Simulation summary

Task: estimate the transition-state theory on rev-vdW-DF2//r²SCAN+rVV10 result for the reaction [CH3O]* + Ru(tmm)(CO)3 → [CH3O]Ru(tmm)(CO)2* + CO (Ru(tmm)(CO)3 = tricarbonyl(trimethylenemethane)ruthenium) at a full inhibitor layer of trimethoxy(propyl)silane (bound by Si(nPr)(OMe)3 → SiC5H13O2* + CH3O*; 1.7 per nm²) on clean TiN (100) facet (1.78 nm² cell, gas at 10 Pa) (remark: not checked against measurements; from a constrained structure, not a true saddle; the constraint may raise the top; with estimated vibrations).
Answer: decadic logarithm of the reaction probability per incident molecule at 250 °C -24.9